Relaxed structures from a DFT study of Cu(P(CH3)3)Cp adsorbed on Al-terminated θ-CuAl2(001) precovered with 6.0 C2H5 per nm²

They can include metastable forms and reference structures, such as a clean host or a free molecule. Learned potentials proposed many of the starting structures, and made any amorphous part.

A slab (Al80C22Cu30H55), relaxed in rev-vdW-DF2 with the first 60 atoms held:
187
Lattice="13.5152 0 0 0 13.5152 0 0 0 25" pbc="T T F"
Al 2.275 0.068 6
Al 5.474 0.428 6
Al 13.447 2.275 6
Al 3.131 2.635 6
Al 7.681 2.771 6
Al 10.88 3.131 6
Al 5.338 4.978 6
Al 8.537 5.338 6
Al 13.087 5.474 6
Al 2.771 5.834 6
Al 10.744 7.681 6
Al 0.428 8.041 6
Al 4.978 8.177 6
Al 8.177 8.537 6
Al 2.635 10.384 6
Al 5.834 10.744 6
Al 10.384 10.88 6
Al 0.068 11.24 6
Al 8.041 13.087 6
Al 11.24 13.447 6
Cu 0 0 7.218
Cu 9.461 1.352 7.218
Cu 5.406 2.703 7.218
Cu 1.352 4.055 7.218
Cu 10.812 5.406 7.218
Cu 6.758 6.758 7.218
Cu 2.703 8.109 7.218
Cu 12.164 9.461 7.218
Cu 8.109 10.812 7.218
Cu 4.055 12.164 7.218
Al 3.987 0.924 8.435
Al 7.186 1.284 8.435
Al 11.736 1.419 8.435
Al 1.419 1.779 8.435
Al 9.393 3.627 8.435
Al 12.591 3.987 8.435
Al 3.627 4.122 8.435
Al 6.826 4.482 8.435
Al 1.284 6.33 8.435
Al 4.482 6.69 8.435
Al 9.033 6.826 8.435
Al 12.232 7.186 8.435
Al 6.69 9.033 8.435
Al 9.889 9.393 8.435
Al 0.924 9.529 8.435
Al 4.122 9.889 8.435
Al 12.096 11.736 8.435
Al 1.779 12.096 8.435
Al 6.33 12.232 8.435
Al 9.529 12.591 8.435
Cu 0 0 9.653
Cu 9.461 1.352 9.653
Cu 5.406 2.703 9.653
Cu 1.352 4.055 9.653
Cu 10.812 5.406 9.653
Cu 6.758 6.758 9.653
Cu 2.703 8.109 9.653
Cu 12.164 9.461 9.653
Cu 8.109 10.812 9.653
Cu 4.055 12.164 9.653
Al 10.979 3.111 10.663
Al 8.27 8.53 10.684
Al 11.21 13.36 10.729
Al 2.289 0.059 10.804
Al 5.453 0.43 10.821
Al 13.477 2.282 10.819
Al 3.146 2.607 10.787
Al 7.679 2.807 10.833
Al 13.085 5.501 10.798
Al 0.434 8.092 10.846
Al 4.986 8.193 10.822
Al 8.03 13.072 10.818
Al 5.337 4.986 10.929
Al 8.561 5.357 10.899
Al 2.803 5.822 10.882
Al 10.84 7.693 10.867
Al 2.59 10.406 10.866
Al 5.871 10.813 10.889
Al 10.372 10.803 10.911
Al 0.076 11.224 10.911
Cu 0.034 0.013 12.115
Cu 9.43 1.299 12.069
Cu 5.414 2.7 12.123
Cu 1.307 4.061 12.105
Cu 10.87 5.478 12.144
Cu 6.788 6.75 12.115
Cu 2.723 8.076 12.203
Cu 12.151 9.465 12.221
Cu 8.171 10.922 12.192
Cu 4.079 12.224 12.18
Al 7.097 1.034 12.919
Al 11.736 1.493 12.928
Al 9.11 7.255 12.933
Al 1.665 1.798 12.982
Al 9.735 3.521 12.99
Al 0.977 6.334 12.98
Al 6.825 9.076 12.987
Al 4.235 9.905 12.992
Al 11.864 11.909 12.979
Al 3.604 4.102 13.115
Al 6.975 4.425 13.125
Al 12.631 4.092 13.427
Al 1.968 12.67 13.409
Al 0.727 8.946 13.508
Al 4.275 0.923 13.605
Al 4.801 7.282 13.559
Al 6.242 11.993 13.566
Al 9.307 12.794 13.58
Al 11.919 7.236 13.664
Al 9.958 9.797 13.662
C 3.488 4.322 15.104
C 7.516 4.507 15.077
H 8.233 5.347 15.136
H 1.456 5.051 15.349
C 1.943 12.212 15.334
H 5.241 2.268 15.424
H 9.026 2.947 15.43
H 3.198 3.298 15.39
C 12.664 3.886 15.442
H 10.909 5.773 15.383
H 2.673 6.338 15.377
H 2.16 11.14 15.417
C 4.833 1.249 15.54
H 10.721 1.359 15.538
H 13.123 1.749 15.476
H 4.49 4.467 15.535
C 11.179 6.832 15.53
C 0.537 9.288 15.466
C 6.342 11.521 15.527
C 9.199 13.294 15.543
H 6.595 4.871 15.568
C 5.064 7.294 15.568
H 10.212 7.357 15.602
H 6.64 8.823 15.633
C 10.399 10.081 15.624
H 0.211 10.33 15.579
H 7.177 10.801 15.554
H 8.334 0.451 15.668
H 1.025 2.789 15.704
H 11.603 3.766 15.733
C 2.474 5.3 15.682
H 7.25 7.163 15.68
H 13.149 8.696 15.679
H 11.33 9.499 15.706
H 4.629 10.162 15.716
H 2.856 12.713 15.687
H 5.705 0.617 15.767
H 7.373 2.451 15.825
C 8.065 3.307 15.844
H 10.715 11.128 15.754
H 13.302 12.367 15.752
C 13.467 2.689 15.94
H 13.009 4.804 15.936
H 4.901 6.292 15.987
C 6.429 7.811 16.019
H 4.264 7.928 15.982
C 10.455 0.446 16.101
H 6.722 12.413 16.051
H 8.965 12.389 16.122
H 11.331 13.294 16.057
C 0.759 12.623 16.206
H 2.586 9.377 16.276
C 5.14 10.963 16.28
H 0.752 0.193 16.373
H 2.838 1.535 16.461
H 1.764 7.833 16.533
C 1.608 8.919 16.49
H 4.39 11.739 16.474
H 9.044 8.668 16.635
C 3.862 1.228 16.73
H 2.46 5.286 16.788
H 12.992 6.682 16.783
C 9.452 9.682 16.759
H 8.593 10.363 16.843
H 8.255 3.553 16.903
C 11.936 6.987 16.853
H 13.39 2.554 17.034
H 6.499 7.882 17.119
H 3.784 0.228 17.177
H 10.332 0.751 17.156
H 11.926 8.026 17.215
H 0.792 12.139 17.198
H 5.427 10.53 17.255
H 4.201 1.907 17.531
H 1.318 9.244 17.505
H 11.475 6.37 17.643
H 9.971 9.705 17.733

A slab (Al80C22Cu30H55), relaxed in rev-vdW-DF2 with the first 60 atoms held:
187
Lattice="13.5152 0 0 0 13.5152 0 0 0 25" pbc="T T F"
Al 2.275 0.068 6
Al 5.474 0.428 6
Al 13.447 2.275 6
Al 3.131 2.635 6
Al 7.681 2.771 6
Al 10.88 3.131 6
Al 5.338 4.978 6
Al 8.537 5.338 6
Al 13.087 5.474 6
Al 2.771 5.834 6
Al 10.744 7.681 6
Al 0.428 8.041 6
Al 4.978 8.177 6
Al 8.177 8.537 6
Al 2.635 10.384 6
Al 5.834 10.744 6
Al 10.384 10.88 6
Al 0.068 11.24 6
Al 8.041 13.087 6
Al 11.24 13.447 6
Cu 0 0 7.218
Cu 9.461 1.352 7.218
Cu 5.406 2.703 7.218
Cu 1.352 4.055 7.218
Cu 10.812 5.406 7.218
Cu 6.758 6.758 7.218
Cu 2.703 8.109 7.218
Cu 12.164 9.461 7.218
Cu 8.109 10.812 7.218
Cu 4.055 12.164 7.218
Al 3.987 0.924 8.435
Al 7.186 1.284 8.435
Al 11.736 1.419 8.435
Al 1.419 1.779 8.435
Al 9.393 3.627 8.435
Al 12.591 3.987 8.435
Al 3.627 4.122 8.435
Al 6.826 4.482 8.435
Al 1.284 6.33 8.435
Al 4.482 6.69 8.435
Al 9.033 6.826 8.435
Al 12.232 7.186 8.435
Al 6.69 9.033 8.435
Al 9.889 9.393 8.435
Al 0.924 9.529 8.435
Al 4.122 9.889 8.435
Al 12.096 11.736 8.435
Al 1.779 12.096 8.435
Al 6.33 12.232 8.435
Al 9.529 12.591 8.435
Cu 0 0 9.653
Cu 9.461 1.352 9.653
Cu 5.406 2.703 9.653
Cu 1.352 4.055 9.653
Cu 10.812 5.406 9.653
Cu 6.758 6.758 9.653
Cu 2.703 8.109 9.653
Cu 12.164 9.461 9.653
Cu 8.109 10.812 9.653
Cu 4.055 12.164 9.653
Al 5.525 0.379 10.732
Al 13.147 5.59 10.744
Al 11.185 13.348 10.702
Al 13.451 2.263 10.803
Al 10.855 3.137 10.817
Al 5.307 5.016 10.754
Al 10.707 7.72 10.77
Al 2.643 10.349 10.825
Al 0.083 11.227 10.788
Al 2.298 0.057 10.909
Al 3.123 2.575 10.867
Al 7.68 2.83 10.866
Al 8.514 5.35 10.919
Al 2.738 5.855 10.865
Al 0.489 8.133 10.916
Al 4.982 8.139 10.871
Al 8.117 8.586 10.902
Al 5.865 10.734 10.867
Al 10.333 10.794 10.916
Al 8.091 13.048 10.884
Cu 5.391 2.692 12.059
Cu 1.404 3.986 12.145
Cu 10.786 5.409 12.129
Cu 12.193 9.492 12.136
Cu 4.053 12.122 12.127
Cu 0.044 13.506 12.114
Cu 9.386 1.419 12.165
Cu 6.772 6.797 12.19
Cu 2.718 8.046 12.213
Cu 8.115 10.845 12.242
Al 7.038 1.016 12.912
Al 11.68 1.338 12.948
Al 12.622 3.995 12.912
Al 3.751 4.379 12.935
Al 11.873 11.868 12.948
Al 9.198 7.11 12.995
Al 12.384 7.152 12.969
Al 4.348 9.778 12.99
Al 1.678 11.801 13.005
Al 4.183 0.842 13.182
Al 6.609 4.525 13.19
Al 0.815 1.902 13.547
Al 1.455 6.187 13.496
Al 10.008 3.49 13.586
Al 4.642 6.903 13.634
Al 7.011 8.976 13.576
Al 0.841 9.245 13.583
Al 10.061 9.646 13.583
Al 6.164 11.946 13.569
Al 9.283 12.729 13.558
C 3.727 1.162 15.107
H 7.973 2.141 15.089
H 2.89 3.179 15.132
C 7.058 4.122 15.097
H 2.802 0.624 15.353
H 6.237 2.11 15.413
H 13.016 4.608 15.374
H 7.961 4.684 15.364
H 11.633 10.481 15.369
C 0.493 1.798 15.549
H 4.619 3.128 15.475
C 1.386 5.732 15.466
C 10.702 9.902 15.492
H 13.275 13.248 15.535
H 4.526 0.606 15.627
H 13.044 2.325 15.647
C 3.676 2.591 15.633
C 7.156 2.684 15.591
H 11.33 3.127 15.644
C 10.302 3.526 15.596
H 6.236 4.639 15.622
H 2.061 4.881 15.634
H 8.654 7.062 15.586
C 4.39 7.282 15.611
H 3.369 7.691 15.571
C 7.404 8.848 15.555
C 0.922 9.148 15.6
H 3.707 11.898 15.632
C 5.898 11.877 15.575
C 9.096 13.011 15.551
H 8.31 0.243 15.738
H 10.877 0.77 15.731
H 11.508 7.87 15.67
H 10.59 5.7 15.781
H 6.934 6.739 15.787
H 1.913 8.712 15.807
H 8.218 9.547 15.8
H 4.408 10.286 15.81
H 5.018 8.133 15.903
H 6.057 12.912 15.926
C 13.51 5.392 15.981
H 12.843 6.266 15.965
C 7.729 7.446 16.049
H 0.186 8.418 15.966
H 1.567 11.189 16.033
H 6.723 11.3 16.015
H 8.717 12.076 15.993
H 1.212 2.411 16.11
H 9.684 2.76 16.085
H 1.793 6.566 16.053
H 6.517 9.236 16.079
H 10.021 10.552 16.061
C 4.554 11.349 16.074
C 0.355 0.408 16.169
H 13.343 10.946 16.241
H 11.133 12.609 16.232
C 10.399 13.427 16.234
C 11.006 8.634 16.29
H 1.329 13.437 16.326
C 10.251 4.841 16.38
H 4.032 5.24 16.367
C 0.808 10.464 16.367
H 3.459 2.633 16.716
H 7.364 2.629 16.676
H 9.238 5.069 16.736
C 4.452 6.2 16.696
H 10.095 8.174 16.69
H 0.013 5.008 17.017
H 5.481 6.012 17.032
H 7.875 7.397 17.144
H 11.672 8.841 17.145
H 13.373 0.45 17.153
H 4.454 11.422 17.172
H 10.242 0.21 17.286
H 10.897 4.797 17.273
H 0.959 10.316 17.451
H 3.882 6.506 17.59

A slab (Al80C22Cu30H55), relaxed in rev-vdW-DF2 with the first 60 atoms held:
187
Lattice="13.5152 0 0 0 13.5152 0 0 0 25" pbc="T T F"
Al 2.275 0.068 6
Al 5.474 0.428 6
Al 13.447 2.275 6
Al 3.131 2.635 6
Al 7.681 2.771 6
Al 10.88 3.131 6
Al 5.338 4.978 6
Al 8.537 5.338 6
Al 13.087 5.474 6
Al 2.771 5.834 6
Al 10.744 7.681 6
Al 0.428 8.041 6
Al 4.978 8.177 6
Al 8.177 8.537 6
Al 2.635 10.384 6
Al 5.834 10.744 6
Al 10.384 10.88 6
Al 0.068 11.24 6
Al 8.041 13.087 6
Al 11.24 13.447 6
Cu 0 0 7.218
Cu 9.461 1.352 7.218
Cu 5.406 2.703 7.218
Cu 1.352 4.055 7.218
Cu 10.812 5.406 7.218
Cu 6.758 6.758 7.218
Cu 2.703 8.109 7.218
Cu 12.164 9.461 7.218
Cu 8.109 10.812 7.218
Cu 4.055 12.164 7.218
Al 3.987 0.924 8.435
Al 7.186 1.284 8.435
Al 11.736 1.419 8.435
Al 1.419 1.779 8.435
Al 9.393 3.627 8.435
Al 12.591 3.987 8.435
Al 3.627 4.122 8.435
Al 6.826 4.482 8.435
Al 1.284 6.33 8.435
Al 4.482 6.69 8.435
Al 9.033 6.826 8.435
Al 12.232 7.186 8.435
Al 6.69 9.033 8.435
Al 9.889 9.393 8.435
Al 0.924 9.529 8.435
Al 4.122 9.889 8.435
Al 12.096 11.736 8.435
Al 1.779 12.096 8.435
Al 6.33 12.232 8.435
Al 9.529 12.591 8.435
Cu 0 0 9.653
Cu 9.461 1.352 9.653
Cu 5.406 2.703 9.653
Cu 1.352 4.055 9.653
Cu 10.812 5.406 9.653
Cu 6.758 6.758 9.653
Cu 2.703 8.109 9.653
Cu 12.164 9.461 9.653
Cu 8.109 10.812 9.653
Cu 4.055 12.164 9.653
Al 5.518 0.383 10.744
Al 13.15 5.582 10.746
Al 11.18 13.337 10.698
Al 13.456 2.255 10.806
Al 10.865 3.137 10.817
Al 5.304 5.02 10.75
Al 10.715 7.715 10.774
Al 2.647 10.353 10.811
Al 0.08 11.214 10.792
Al 2.29 0.057 10.918
Al 3.127 2.572 10.864
Al 7.683 2.836 10.854
Al 8.522 5.352 10.918
Al 2.736 5.854 10.868
Al 0.485 8.136 10.917
Al 4.982 8.147 10.886
Al 8.124 8.585 10.891
Al 5.862 10.738 10.875
Al 10.326 10.78 10.914
Al 8.083 13.055 10.881
Cu 5.395 2.7 12.055
Cu 10.797 5.404 12.135
Cu 4.048 12.142 12.131
Cu 0.028 13.475 12.1
Cu 9.391 1.432 12.158
Cu 1.414 3.964 12.16
Cu 6.78 6.795 12.175
Cu 2.716 8.045 12.215
Cu 12.169 9.476 12.153
Cu 8.111 10.856 12.232
Al 7.05 1.05 12.911
Al 11.68 1.325 12.944
Al 12.636 3.975 12.925
Al 3.757 4.376 12.933
Al 11.858 11.843 12.936
Al 9.202 7.12 12.99
Al 12.414 7.129 12.963
Al 4.308 9.807 13.003
Al 1.678 11.77 13.005
Al 4.17 0.867 13.188
Al 6.622 4.526 13.179
Al 0.811 1.845 13.546
Al 1.477 6.17 13.513
Al 6.968 8.981 13.525
Al 6.178 11.977 13.538
Al 9.295 12.749 13.536
Al 10.017 3.49 13.59
Al 4.654 6.895 13.6
Al 0.876 9.21 13.615
Al 9.974 9.672 13.647
C 3.776 1.218 15.125
H 7.948 2.151 15.126
C 7.083 4.16 15.09
H 2.803 3.175 15.183
H 8 4.713 15.328
H 2.902 0.635 15.439
H 4.559 3.249 15.37
H 11.446 8.882 15.409
H 11.465 10.627 15.409
H 13.261 13.015 15.395
C 0.528 1.544 15.538
H 6.219 2.186 15.492
H 13.172 4.474 15.462
C 1.41 5.793 15.5
H 3.322 7.639 15.492
C 7.362 8.912 15.501
C 10.784 9.764 15.511
C 9.16 13 15.534
H 4.636 0.723 15.61
C 3.67 2.654 15.622
C 7.159 2.736 15.628
H 11.362 3.17 15.646
C 10.328 3.554 15.598
H 6.28 4.709 15.613
C 4.373 7.317 15.558
C 0.609 9.255 15.618
C 5.998 11.968 15.552
H 10.941 0.762 15.722
H 13.068 2.03 15.724
H 2.155 5.02 15.734
H 10.591 5.738 15.75
H 7.137 6.755 15.709
H 8.816 7.305 15.704
H 8.118 9.679 15.717
H 13.268 9.944 15.683
H 3.816 12.005 15.681
H 8.369 0.218 15.754
H 4.929 8.227 15.813
H 12.803 6.158 15.872
H 4.516 10.396 15.856
H 6.176 13.01 15.871
C 0.448 0.089 16.007
C 0.039 5.362 16.002
H 1.726 6.695 16.043
C 7.799 7.562 16.049
H 0.234 8.283 15.979
H 6.45 9.255 16.013
H 6.833 11.393 15.973
H 8.803 12.048 15.953
H 1.419 13.086 15.954
H 1.253 2.108 16.141
H 9.719 2.79 16.101
C 4.673 11.459 16.103
H 2.051 10.782 16.195
H 11.202 12.591 16.193
C 10.467 13.408 16.212
C 10.261 4.882 16.362
H 4.143 5.298 16.416
C 1.711 9.791 16.529
H 2.595 9.141 16.57
H 3.55 2.71 16.72
H 7.393 2.711 16.709
H 9.245 5.105 16.714
C 4.518 6.295 16.689
C 10.222 9.77 16.933
H 5.563 6.178 17.006
H 0.105 0.018 17.054
H 0.05 5.091 17.073
H 9.54 10.611 17.127
H 7.817 7.532 17.154
H 9.685 8.845 17.175
H 4.607 11.546 17.203
H 10.316 0.171 17.271
H 10.907 4.859 17.256
H 3.95 6.612 17.582
H 1.345 9.908 17.565
H 11.05 9.86 17.659

A slab (Al80C22Cu30H55), relaxed in rev-vdW-DF2 with the first 60 atoms held:
187
Lattice="13.5152 0 0 0 13.5152 0 0 0 25" pbc="T T F"
Al 2.275 0.068 6
Al 5.474 0.428 6
Al 13.447 2.275 6
Al 3.131 2.635 6
Al 7.681 2.771 6
Al 10.88 3.131 6
Al 5.338 4.978 6
Al 8.537 5.338 6
Al 13.087 5.474 6
Al 2.771 5.834 6
Al 10.744 7.681 6
Al 0.428 8.041 6
Al 4.978 8.177 6
Al 8.177 8.537 6
Al 2.635 10.384 6
Al 5.834 10.744 6
Al 10.384 10.88 6
Al 0.068 11.24 6
Al 8.041 13.087 6
Al 11.24 13.447 6
Cu 0 0 7.218
Cu 9.461 1.352 7.218
Cu 5.406 2.703 7.218
Cu 1.352 4.055 7.218
Cu 10.812 5.406 7.218
Cu 6.758 6.758 7.218
Cu 2.703 8.109 7.218
Cu 12.164 9.461 7.218
Cu 8.109 10.812 7.218
Cu 4.055 12.164 7.218
Al 3.987 0.924 8.435
Al 7.186 1.284 8.435
Al 11.736 1.419 8.435
Al 1.419 1.779 8.435
Al 9.393 3.627 8.435
Al 12.591 3.987 8.435
Al 3.627 4.122 8.435
Al 6.826 4.482 8.435
Al 1.284 6.33 8.435
Al 4.482 6.69 8.435
Al 9.033 6.826 8.435
Al 12.232 7.186 8.435
Al 6.69 9.033 8.435
Al 9.889 9.393 8.435
Al 0.924 9.529 8.435
Al 4.122 9.889 8.435
Al 12.096 11.736 8.435
Al 1.779 12.096 8.435
Al 6.33 12.232 8.435
Al 9.529 12.591 8.435
Cu 0 0 9.653
Cu 9.461 1.352 9.653
Cu 5.406 2.703 9.653
Cu 1.352 4.055 9.653
Cu 10.812 5.406 9.653
Cu 6.758 6.758 9.653
Cu 2.703 8.109 9.653
Cu 12.164 9.461 9.653
Cu 8.109 10.812 9.653
Cu 4.055 12.164 9.653
Al 10.428 10.962 10.722
Al 2.281 0.108 10.836
Al 13.416 2.269 10.765
Al 3.12 2.595 10.822
Al 10.855 3.129 10.822
Al 5.37 4.95 10.813
Al 8.522 5.221 10.843
Al 2.779 5.853 10.817
Al 10.759 7.679 10.78
Al 0.423 7.98 10.828
Al 5.016 8.239 10.801
Al 8.195 8.534 10.785
Al 2.678 10.378 10.836
Al 5.835 10.72 10.84
Al 8.039 13.127 10.82
Al 5.446 0.429 10.861
Al 13.092 5.502 10.861
Al 0.042 11.258 10.862
Al 11.263 13.505 10.879
Al 7.69 2.716 11.026
Cu 1.381 4.129 12.116
Cu 10.845 5.364 12.094
Cu 6.824 6.766 12.12
Cu 12.189 9.464 12.089
Cu 8.138 10.779 12.066
Cu 4.071 12.144 12.148
Cu 13.454 13.497 12.141
Cu 9.528 1.349 12.185
Cu 5.449 2.606 12.224
Cu 2.748 8.122 12.151
Al 12.623 3.728 12.943
Al 6.465 12.307 12.933
Al 3.696 4.125 12.997
Al 4.562 6.667 12.977
Al 9.139 6.903 12.957
Al 0.91 9.572 12.977
Al 1.729 12.092 13.002
Al 9.746 12.462 12.985
Al 1.365 1.813 13.064
Al 9.978 9.493 13.058
Al 11.931 7.287 13.278
Al 6.495 4.601 13.357
Al 7.251 8.877 13.406
Al 7.391 1.279 13.49
Al 9.994 3.419 13.518
Al 1.928 6.155 13.538
Al 4.601 0.66 13.597
Al 11.76 1.155 13.581
Al 3.495 10.116 13.572
Al 12.247 11.604 13.582
C 1.48 1.662 15.045
H 9.202 5.155 15.122
H 10.918 4.868 15.193
C 12.317 7.185 15.241
H 6.321 10.339 15.221
H 2.276 0.972 15.344
H 0.542 1.126 15.254
C 9.945 4.36 15.312
C 6.848 9.373 15.295
C 6.638 4.541 15.357
H 13.169 7.852 15.446
C 11.305 0.872 15.535
C 7.716 1.212 15.484
H 12.663 6.166 15.483
C 1.927 6.449 15.535
H 13.264 10.263 15.461
C 12.736 11.231 15.515
H 8.876 12.856 15.474
C 4.463 0.248 15.576
H 10.414 1.518 15.608
H 2.476 3.514 15.644
H 0.712 3.636 15.557
H 7.39 3.788 15.624
C 3.726 10.05 15.571
H 10.903 13.367 15.602
H 8.552 1.89 15.701
H 5.668 4.105 15.658
H 1.585 7.485 15.686
H 6.133 8.667 15.74
H 3.623 13.056 15.689
H 5.361 13.134 15.691
C 1.54 2.963 15.835
H 7.784 6.374 15.776
H 4.047 6.925 15.76
H 4.133 9.062 15.833
H 8.799 10.229 15.77
H 4.508 10.78 15.829
H 13.508 11.955 15.828
H 7.191 12.64 15.948
H 6.848 1.627 16.014
H 1.177 5.803 16.014
H 6.045 6.543 15.989
H 10.277 6.934 16.013
H 10.832 8.612 15.964
C 8.044 13.334 16.023
C 6.88 5.842 16.117
H 3.662 5.248 16.161
C 3.281 6.279 16.222
C 11.155 7.58 16.155
C 8.058 9.541 16.21
H 1.671 9.618 16.218
H 10.702 10.716 16.192
H 2.079 11.337 16.231
H 4.909 2.25 16.41
H 8.566 8.586 16.399
C 2.486 10.331 16.418
C 11.642 11.128 16.587
C 4.433 1.3 16.696
H 12.625 2.156 16.733
H 13.023 0.432 16.836
C 12.19 1.146 16.75
C 9.828 3.892 16.761
H 1.478 2.797 16.925
H 3.407 1.54 17.002
H 10.619 3.179 17.027
H 8.864 3.417 16.993
H 11.399 12.104 17.026
H 8.35 13.362 17.085
H 6.998 5.667 17.201
H 11.442 7.52 17.22
H 7.77 9.966 17.188
H 3.235 6.555 17.29
H 9.93 4.754 17.444
H 11.954 10.473 17.418
H 2.718 10.266 17.495
H 4.957 0.937 17.596
H 11.604 1.063 17.683

A slab (Al80C30Cu31H69P), relaxed in rev-vdW-DF2 with the first 60 atoms held:
211
Lattice="13.5152 0 0 0 13.5152 0 0 0 30" pbc="T T F"
Al 2.275 0.068 6
Al 5.474 0.428 6
Al 13.447 2.275 6
Al 3.131 2.635 6
Al 7.681 2.771 6
Al 10.88 3.131 6
Al 5.338 4.978 6
Al 8.537 5.338 6
Al 13.087 5.474 6
Al 2.771 5.834 6
Al 10.744 7.681 6
Al 0.428 8.041 6
Al 4.978 8.177 6
Al 8.177 8.537 6
Al 2.635 10.384 6
Al 5.834 10.744 6
Al 10.384 10.88 6
Al 0.068 11.24 6
Al 8.041 13.087 6
Al 11.24 13.447 6
Cu 0 0 7.218
Cu 9.461 1.352 7.218
Cu 5.406 2.703 7.218
Cu 1.352 4.055 7.218
Cu 10.812 5.406 7.218
Cu 6.758 6.758 7.218
Cu 2.703 8.109 7.218
Cu 12.164 9.461 7.218
Cu 8.109 10.812 7.218
Cu 4.055 12.164 7.218
Al 3.987 0.924 8.435
Al 7.186 1.284 8.435
Al 11.736 1.419 8.435
Al 1.419 1.779 8.435
Al 9.393 3.627 8.435
Al 12.591 3.987 8.435
Al 3.627 4.122 8.435
Al 6.826 4.482 8.435
Al 1.284 6.33 8.435
Al 4.482 6.69 8.435
Al 9.033 6.826 8.435
Al 12.232 7.186 8.435
Al 6.69 9.033 8.435
Al 9.889 9.393 8.435
Al 0.924 9.529 8.435
Al 4.122 9.889 8.435
Al 12.096 11.736 8.435
Al 1.779 12.096 8.435
Al 6.33 12.232 8.435
Al 9.529 12.591 8.435
Cu 0 0 9.653
Cu 9.461 1.352 9.653
Cu 5.406 2.703 9.653
Cu 1.352 4.055 9.653
Cu 10.812 5.406 9.653
Cu 6.758 6.758 9.653
Cu 2.703 8.109 9.653
Cu 12.164 9.461 9.653
Cu 8.109 10.812 9.653
Cu 4.055 12.164 9.653
Al 5.527 0.377 10.732
Al 13.147 5.591 10.745
Al 11.185 13.349 10.703
Al 13.45 2.263 10.803
Al 10.855 3.137 10.819
Al 5.308 5.017 10.753
Al 10.708 7.719 10.771
Al 2.64 10.349 10.823
Al 0.081 11.228 10.79
Al 2.295 0.056 10.908
Al 3.122 2.574 10.868
Al 7.68 2.83 10.864
Al 8.514 5.35 10.921
Al 2.736 5.856 10.862
Al 0.489 8.135 10.918
Al 4.982 8.135 10.871
Al 8.118 8.584 10.902
Al 5.864 10.729 10.862
Al 10.335 10.793 10.914
Al 8.093 13.047 10.89
Cu 5.389 2.694 12.058
Cu 1.403 3.987 12.145
Cu 10.786 5.409 12.13
Cu 12.193 9.493 12.139
Cu 4.05 12.119 12.12
Cu 0.041 13.504 12.114
Cu 9.386 1.418 12.168
Cu 6.773 6.795 12.191
Cu 2.716 8.045 12.215
Cu 8.122 10.84 12.239
Al 7.037 1.027 12.914
Al 12.621 3.996 12.914
Al 3.751 4.388 12.93
Al 11.679 1.336 12.952
Al 9.198 7.111 12.999
Al 12.385 7.151 12.971
Al 4.347 9.776 12.986
Al 1.676 11.798 13.007
Al 11.866 11.869 12.951
Al 4.167 0.842 13.167
Al 6.607 4.522 13.193
Al 0.808 1.904 13.547
Al 1.456 6.185 13.505
Al 6.175 11.95 13.532
Al 10.005 3.49 13.588
Al 4.645 6.91 13.639
Al 7.011 8.976 13.576
Al 0.843 9.245 13.591
Al 10.063 9.646 13.59
Al 9.28 12.73 13.568
C 3.734 1.177 15.098
H 7.967 2.143 15.11
H 2.884 3.185 15.114
C 7.061 4.131 15.102
H 2.815 0.64 15.368
H 4.624 3.154 15.398
H 13.006 4.607 15.374
H 7.966 4.696 15.359
H 11.634 10.477 15.381
H 6.237 2.127 15.465
C 1.38 5.723 15.474
C 10.699 9.904 15.501
H 3.68 11.919 15.538
C 5.87 11.875 15.53
H 13.162 13.28 15.518
H 4.548 0.631 15.607
C 0.511 1.778 15.552
C 3.691 2.613 15.6
C 7.162 2.7 15.616
H 11.335 3.132 15.642
C 10.305 3.527 15.597
H 6.244 4.656 15.626
H 2.048 4.867 15.639
H 8.639 7.076 15.615
C 4.383 7.271 15.616
H 3.36 7.677 15.574
C 7.389 8.861 15.559
C 0.903 9.133 15.609
C 9.057 12.999 15.562
H 8.261 0.225 15.737
H 13.085 2.338 15.689
H 11.482 7.864 15.693
H 4.364 10.295 15.689
H 10.826 0.769 15.79
H 10.577 5.704 15.78
H 6.917 6.755 15.808
H 1.879 8.669 15.825
H 8.197 9.565 15.808
H 5.005 8.121 15.924
H 6.017 12.917 15.868
C 13.501 5.389 15.984
H 12.837 6.265 15.967
H 0.145 8.418 15.959
H 6.682 11.302 16
C 4.512 11.351 15.986
H 8.675 12.058 15.989
C 0.336 0.373 16.125
H 1.266 2.342 16.117
H 9.691 2.759 16.086
H 1.791 6.55 16.068
C 7.711 7.464 16.068
H 6.494 9.252 16.068
H 10.018 10.56 16.063
H 1.615 11.137 16.098
H 13.373 10.973 16.215
H 1.285 13.334 16.172
H 4.035 5.215 16.333
C 10.989 8.638 16.307
H 11.08 12.606 16.29
C 10.341 13.421 16.278
C 10.248 4.842 16.381
C 0.808 10.446 16.386
H 3.509 2.679 16.688
H 7.39 2.662 16.698
H 9.235 5.063 16.742
C 4.441 6.173 16.686
H 10.074 8.191 16.712
H 0.001 5.005 17.02
H 5.469 5.991 17.032
H 4.389 11.374 17.085
H 13.444 0.397 17.152
H 7.849 7.425 17.165
H 11.659 8.844 17.16
H 10.156 0.197 17.327
H 10.899 4.804 17.27
H 0.9 10.282 17.475
H 3.864 6.465 17.579
H 3.343 0.083 17.782
H 3.151 9.088 17.82
H 6.253 13.208 18.027
H 5.788 8.793 18.353
C 3.323 0.403 18.833
C 3.606 9.081 18.808
H 3.516 1.486 18.888
H 6.172 1.179 19.032
C 6.148 0.078 19.051
C 4.997 8.928 19.088
H 2.323 0.19 19.237
H 6.996 13.22 19.642
Cu 4.332 10.881 19.838
P 4.58 12.973 19.782
C 2.915 9.204 20.05
H 1.841 9.318 20.175
C 5.165 8.955 20.505
H 6.106 8.847 21.039
C 3.879 9.127 21.1
H 4.694 1.407 21.278
C 4.554 0.322 21.402
H 3.593 0.134 21.899
H 5.353 13.437 22.04
H 3.669 9.173 22.165
